First-principles data

| Compound | Symmetry | Case | Theory | Remark | Result |
|---|---|---|---|---|---|
| WMoTe4 | No. 31 | two-dimensional (2D) nanosheet, 2 layers | PBE+D3(BJ) | - | density of states within about 0.2 eV of the Fermi level 0.233 states/eV per atom |
| NbWS3Se | No. 1 | neutral Nb on the W site (next to 3 S and 3 Se), 24-atom cell | r2SCAN+D3(BJ)+SOC | - | density of states within about 0.4 eV of the Fermi level 0.459 states/eV per atom |
| (100)-oriented hafnium germanate surface | No. 65 | 9.7 Å film | GGA-PBEsol | doubtful: it includes the strain energy of another functional's geometry | surface energy 1.1 J/m2 |
| B1 scandium mononitride | - | neutral N vacancy, 54-atom cell | GGA-PBE | - | density of states within about 0.4 eV of the Fermi level 0.111 states/eV per atom |
| HgZnSeTe | P3m1 | - | HSE | - | theoretical band gap 0.2 eV |
| Ca3AsPO8 | No. 160 | - | GGA-PBEsol | - | volume 12 Å³/atom |
| InMnO3 | No. 194 | Sn dopant on a Mn site, 12.5% Sn | GGA-PBEsol | not the ground state | lattice constant a 3.399 Å; lattice constant c 11.81 Å; mean distance from the doped site to its 5 nearest neighbours 2.013 Å; change in volume per atom 3.184 % |
| Co2Pd | P-3m1 | under -1% of biaxial strain in the (0001) plane ({111} on the underlying cubic axes) | GGA-PBEsol | doubtful: the average over energy may be far from the value at the Fermi level itself, and can even change the other way | density of states within about 0.4 eV of the Fermi level 0.977 states/eV per atom; spin polarisation near the Fermi level -56.70 % |